First-principles data

According to HISS, Zn_Al near the a-Al2O3/a-In3GaZn2O8 interface (a-In3GaZn2O8 side, 0.3 Å from interface 1, site with 5 O nearest neighbors) (remark: one site in one model; involves a charge at which the stack's own anions bond to each other; not converged with the cell's size; the same calculation in HSE06 missed its lab check) has a transition level above valence band of amorphous In3GaZn2O8 (+1/-1) of 1.52 eV.